{"compound": "bare Ir(111)", "system": "band of the wag of CH2 bonded to C and Ir (one mode per cell) at the reacting site after the step Pt(MeCp)Me3 → C9H15Pt* + H* (Pt(MeCp)Me3 dissociates at a C-H bond of the ring's methyl), 1.0 nm² cell", "method": "DFT-PBEsol", "remark": "such values missed their lab check in r2SCAN+rVV10; the product may have lower forms", "harmonic wavenumber [cm-1]": 970}
{"compound": "H/Ge(100)-(2×1) (1 H on each dimer atom)", "system": "ordered monolayer of the alkene C14H25F3 (Ge-H* + R-CH=CH2 → Ge-CH2CH2R*, R = 12,12,12-trifluorododecyl), 3.13 × 10¹⁴ molecules/cm², 2 per cell", "method": "rev-vdW-DF2", "number of gauche bonds in the tails [per cell]": 0, "mean number of bonds to the surface [per molecule]": 1, "mean bond length from the molecule's C to the surface's Ge [Å]": 2.00}
{"compound": "alpha-Al2O3", "space_group": "R-3c", "system": "Ca on Al's site next to F on O's site, charge +1, spin 1/2, about C1 symmetry, nucleus: Ca with 5 O at 2.07 to 2.30 Å and 1 F at 2.10 Å, part of the defect, 4.06 Å from the atom with the most spin", "method": "PBEsol on HSE06 geometries", "remark": "the sign means little, as η is near 1", "quadrupole coupling eQVzz/h of ⁴³Ca [MHz]": 3.47}
{"compound": "adsorbed Rh(C2H4)2(acac) on rhodium (211) carrying 11.2 H adatoms/nm²", "system": "1.78 nm² cell, acac: acetylacetonate", "method": "r²SCAN+rVV10//rev-vdW-DF2", "remark": "the same calculation in rev-vdW-DF2 missed its lab check on clean surfaces; the slab's lower magnetic state isn't used", "adsorption energy (negative if bound) [eV]": -2.69, "change in adsorption energy from the clean surface (positive if weaker) [eV]": 0.69}
{"compound": "one adsorbed copper atom at a step with a triangular microfacet (B type) on the (0001) surface of osmium", "method": "r²SCAN+rVV10", "distance to the nearest Os atom (at the step's foot) [Å]": 2.47, "Bader charge (at the step's foot) [e]": 0.13, "magnitude of its Hirshfeld spin moment (at the step's foot) [μB]": 0.00}
{"compound": "amorphous Ga-Zn mixed oxide with a molar Ga-to-Zn ratio of 2:1", "system": "O atom (bonded to 1 Ga and 2 Zn; 3.25 Å from the defect) at interstitial H (charge -1; as H on metal; nearest metals Ga at 1.6 Å, Zn at 2.1 Å, Zn at 2.8 Å, Ga at 2.9 Å and Zn at 3.5 Å)", "method": "HSE06 on r²SCAN geometries", "remark": "such values missed their lab check; a learned potential made the glass; usually not the lowest form at this charge; includes a lasting rearrangement of the glass", "quadrupole coupling C_Q of ¹⁷O [MHz]": 5.87}
{"compound": "amorphous Ga-Zn oxide (Ga:Zn = 5:1)", "system": "Ga atom (bonded to 4 O; 3.01 Å from the defect) at an O vacancy with one H 3.9 Å away (charge -1; as H on metal; the missing O was bonded to 2 Ga and 2 Zn; the metals nearest to the vacant site are Ga at 1.4 Å, Ga at 1.7 Å, Ga at 2.1 Å, Ga at 3.0 Å and Ga at 3.6 Å)", "method": "DFT (r2SCAN)", "remark": "not checked against measurements; a learned potential made the glass; metals trap two of the electrons; without the cell's charged background, about 0.2 eV higher per unit of positive charge; with the core hole its sign may differ", "initial-state Ga 1s binding-energy shift (relative to its element's mean in the defect-free film) [eV]": 0.31, "initial-state Ga 1s binding-energy shift (relative to the same atom without the defect) [eV]": -0.08}
{"compound": "F2 adsorbed on bare Ni(111)", "system": "coverage 1.20 per nm², reacted: split into 2 × F (on Ni), 1 F-F bond opened", "method": "r²SCAN+rVV10", "shortest bond from adsorbate F to surface Ni [Å]": 1.98}
{"compound": "bare monoclinic ZrO2(-111)", "system": "ordered monolayer of the alcohol C4H10O (R-OH → RO* + H*, R = butyl, H* on a surface anion), 4.51 molecules per nm², 2 per cell", "method": "rev-vdW-DF2", "remark": "this kind of calculation missed its lab check; protons moved, so the layer isn't quite the equation's product", "monolayer thickness (from the uncoated surface's top atom to the molecules', not counting H) [Å]": 5.6}
{"compound": "4H-SiC", "space_group": "P63mc", "system": "C on Si's site next to F on C's site, on the hexagonal site of Si and the quasi-cubic site of C, net spin 0 μB at charge +3 and 1 μB at charge +2, in a metastable form at charge +3", "method": "DFT (r2SCAN)", "remark": "such barriers missed their lab check, and real ones can be far lower", "Marcus capture barrier (electron capture at charge +3) [eV]": 2.50, "classical capture barrier from the configuration-coordinate curves (hole capture at charge +2) [eV]": 0.01, "Marcus capture barrier (hole capture at charge +2) [eV]": 0.02}
{"compound": "one adsorbed chromium atom at a step with a triangular microfacet (B type) on the (111) surface of copper", "method": "RPBE", "remark": "the same calculation in r2SCAN+rVV10 missed its lab check on metal adatoms", "adsorption energy at the step's foot, from the free atom (negative if bound) [eV]": -2.440}
{"compound": "ZrCl3 adsorbate on D0₂₃-type ZrAl3(110), Al termination", "method": "detailed balance with unit sticking on RPBE//rev-vdW-DF2", "remark": "the same calculation in rev-vdW-DF2 missed its lab check on binding energies", "log10 of the desorption rate constant in s⁻¹ (200 °C)": -0.8, "log10 of the desorption rate constant in s⁻¹ (300 °C)": 2.4, "log10 of the desorption rate constant in s⁻¹ (400 °C)": 4.6}
{"compound": "adsorbate-free Ru (0001) facet", "system": "C atom (in C8H24N4Ta; bonded to 3 H and N; one of 8 alike) of the adsorbed product of the step Ta(NMe2)5 → Ta(NMe2)4* + NMe2*, adsorbed at a surface density of 0.99 × 10¹⁴ per cm²", "method": "r²SCAN ΔSCF on r²SCAN+rVV10 geometries", "remark": "not checked against measurements; the product may have lower forms", "core-level C 1s binding-energy shift (relative to C bonded to 3 H and N in gaseous Ta(NMe2)5, after adding the adsorbate-free surface's work function) [eV]": 0.08}
{"compound": "wurtzite-structure Zn0.67Mg0.33O with 12.5% cation-site occupancy by aluminum and 6.25% charge-compensating metal-site vacancies", "system": "0 GPa, one Zn23Mg16Al6O48 quasirandom supercell, spatially uniform +P to −P switching through P6_3/mmc", "method": "DFT (LDA)", "remark": "the same calculation in r2SCAN+rVV10 missed its lab check; real films switch at far lower fields", "intrinsic coercive field from the path's steepest slope (forward) [MV/cm]": 8.6, "intrinsic coercive field from the path's steepest slope (backward) [MV/cm]": 7.9}
{"compound": "Mo", "space_group": "Im-3m", "system": "W_Mo + O_i defect complex, separated by 3.79 Å, 1 host atom adjacent to both, 4 Mo around O, 108-site supercell", "method": "DFT (r2SCAN)", "shortest O-Mo distance [Å]": 1.94}
{"compound": "LiTaO3", "space_group": "R3c", "system": "LiNbO3-type structure, in biaxial tension in (11-20), equal strains in the plane, free along its normal", "method": "DFT-PBEsol", "remark": "past the first instability in r2SCAN", "mean in-plane true stress (at 8% biaxial strain) [GPa]": 13.7, "mean in-plane true stress (at 10% biaxial strain) [GPa]": 14.8, "mean in-plane true stress (at 12% biaxial strain) [GPa]": 15.8}